Simulation summary

1. Sr₂SnI₆ (C2/m): r2SCAN+rVV10 shifted to the HSE06 gap photon energy at which the direct absorption coefficient reaches 1 μm⁻¹ 3.22 eV, calculated blueshift of the absorption onset from the bandgap 0.21 eV, photon energy at which the direct absorption coefficient reaches 10 μm⁻¹ 3.86 eV, α_dir(589 nm) 0.00 per μm, ideal solar cell efficiency for a 0.5 μm thick absorber with direct absorption only 2.5 %
2. Rb₂Ag₂SrCl₆ (C2/m): r2SCAN+rVV10 shifted to the HSE06 gap photon energy at which the direct absorption coefficient reaches 1 μm⁻¹ 4.69 eV, calculated blueshift of the absorption onset from the bandgap 0.32 eV, photon energy at which the direct absorption coefficient reaches 10 μm⁻¹ 5.57 eV, α_dir(589 nm) 0.00 per μm, ideal solar cell efficiency for a 0.5 μm thick absorber with direct absorption only 0.0 %
3. C₁₅H₁₅FN₂OS (Cc): r2SCAN+rVV10 shifted to the HSE06 gap photon energy at which the direct absorption coefficient reaches 1 μm⁻¹ 3.34 eV, calculated blueshift of the absorption onset from the bandgap 0.04 eV, photon energy at which the direct absorption coefficient reaches 10 μm⁻¹ 3.46 eV, α_dir(589 nm) 0.00 per μm, ideal solar cell efficiency for a 0.5 μm thick absorber with direct absorption only 2.0 %
4. CsBiBeCl₆ (P3): r2SCAN+rVV10 shifted to the HSE06 gap photon energy at which the direct absorption coefficient reaches 1 μm⁻¹ 5.19 eV, calculated blueshift of the absorption onset from the bandgap 0.18 eV, photon energy at which the direct absorption coefficient reaches 10 μm⁻¹ 5.29 eV, α_dir(589 nm) 0.00 per μm, ideal solar cell efficiency for a 0.5 μm thick absorber with direct absorption only 0.0 %
5. Ba₂SrS₃ (P3̄m1): r2SCAN+rVV10 shifted to the HSE06 gap photon energy at which the direct absorption coefficient reaches 1 μm⁻¹ 3.41 eV, calculated blueshift of the absorption onset from the bandgap 0.26 eV, photon energy at which the direct absorption coefficient reaches 10 μm⁻¹ 3.63 eV, α_dir(589 nm) 0.00 per μm, ideal solar cell efficiency for a 0.5 μm thick absorber with direct absorption only 1.5 %
6. CaTi₂O₅ (C2): r2SCAN shifted to the HSE06 gap photon energy at which the direct absorption coefficient reaches 1 μm⁻¹ 4.44 eV, calculated blueshift of the absorption onset from the bandgap 0.83 eV, photon energy at which the direct absorption coefficient reaches 10 μm⁻¹ 4.77 eV, α_dir(589 nm) 0.00 per μm, ideal solar cell efficiency for a 0.5 μm thick absorber with direct absorption only 0.0 %
7. tellurium trioxide (Pnna): r2SCAN shifted to the HSE06 gap photon energy at which the direct absorption coefficient reaches 1 μm⁻¹ 3.94 eV, calculated blueshift of the absorption onset from the bandgap 0.64 eV, photon energy at which the direct absorption coefficient reaches 10 μm⁻¹ 4.65 eV, α_dir(589 nm) 0.00 per μm, ideal solar cell efficiency for a 0.5 μm thick absorber with direct absorption only 0.1 %
8. Rb₂KNpO₄ (C2/m): r2SCAN shifted to the HSE06 gap photon energy at which the direct absorption coefficient reaches 1 μm⁻¹ 3.48 eV, calculated blueshift of the absorption onset from the bandgap 0.11 eV, photon energy at which the direct absorption coefficient reaches 10 μm⁻¹ 3.50 eV, α_dir(589 nm) 0.00 per μm, ideal solar cell efficiency for a 0.5 μm thick absorber with direct absorption only 1.3 %
9. FrTlCuF6 (Imma): r2SCAN shifted to the HSE06 gap photon energy at which the direct absorption coefficient reaches 1 μm⁻¹ 3.41 eV, calculated blueshift of the absorption onset from the bandgap 0.31 eV, photon energy at which the direct absorption coefficient reaches 10 μm⁻¹ 3.53 eV, α_dir(589 nm) 0.00 per μm, ideal solar cell efficiency for a 0.5 μm thick absorber with direct absorption only 1.4 %
10. C₉H₇CrNO₃ (P1̄): r2SCAN+rVV10 shifted to the HSE06 gap photon energy at which the direct absorption coefficient reaches 1 μm⁻¹ 4.08 eV, calculated blueshift of the absorption onset from the bandgap 0.04 eV, photon energy at which the direct absorption coefficient reaches 10 μm⁻¹ 4.13 eV, α_dir(589 nm) 0.00 per μm, ideal solar cell efficiency for a 0.5 μm thick absorber with direct absorption only 0.0 %
11. CsAgDyCl5 (C2/c): r2SCAN+rVV10 shifted to the HSE06 gap (remark: 4f levels left out) photon energy at which the direct absorption coefficient reaches 1 μm⁻¹ 5.10 eV, calculated blueshift of the absorption onset from the bandgap 0.30 eV, photon energy at which the direct absorption coefficient reaches 10 μm⁻¹ 5.71 eV, α_dir(589 nm) 0.00 per μm, ideal solar cell efficiency for a 0.5 μm thick absorber with direct absorption only 0.0 %
12. C8H18N4O3 (C2/c): r2SCAN+rVV10 shifted to the HSE06 gap photon energy at which the direct absorption coefficient reaches 1 μm⁻¹ 6.57 eV, calculated blueshift of the absorption onset from the bandgap 0.30 eV, photon energy at which the direct absorption coefficient reaches 10 μm⁻¹ 7.15 eV, α_dir(589 nm) 0.00 per μm, ideal solar cell efficiency for a 0.5 μm thick absorber with direct absorption only 0.0 %
13. CdAu₂O₄ (I4₁/a): r2SCAN shifted to the HSE06 gap photon energy at which the direct absorption coefficient reaches 1 μm⁻¹ 3.11 eV, calculated blueshift of the absorption onset from the bandgap 0.14 eV, photon energy at which the direct absorption coefficient reaches 10 μm⁻¹ 4.13 eV, α_dir(589 nm) 0.00 per μm, ideal solar cell efficiency for a 0.5 μm thick absorber with direct absorption only 3.5 %
14. C₈H₁₀N₂O₃ (Cc): r2SCAN+rVV10 shifted to the HSE06 gap photon energy at which the direct absorption coefficient reaches 1 μm⁻¹ 3.60 eV, calculated blueshift of the absorption onset from the bandgap 0.00 eV, photon energy at which the direct absorption coefficient reaches 10 μm⁻¹ 3.64 eV, α_dir(589 nm) 0.00 per μm, ideal solar cell efficiency for a 0.5 μm thick absorber with direct absorption only 0.9 %
15. K₂BaNpF₈ (I4̄m2): r2SCAN shifted to the HSE06 gap photon energy at which the direct absorption coefficient reaches 1 μm⁻¹ 6.93 eV, calculated blueshift of the absorption onset from the bandgap 2.78 eV, photon energy at which the direct absorption coefficient reaches 10 μm⁻¹ 7.10 eV, α_dir(589 nm) 0.00 per μm, ideal solar cell efficiency for a 0.5 μm thick absorber with direct absorption only 0.0 %
16. EuO₂ (C2/m): r2SCAN shifted to the HSE06 gap photon energy at which the direct absorption coefficient reaches 1 μm⁻¹ 3.35 eV, calculated blueshift of the absorption onset from the bandgap 0.01 eV, photon energy at which the direct absorption coefficient reaches 10 μm⁻¹ 3.62 eV, α_dir(589 nm) 0.00 per μm, ideal solar cell efficiency for a 0.5 μm thick absorber with direct absorption only 2.0 %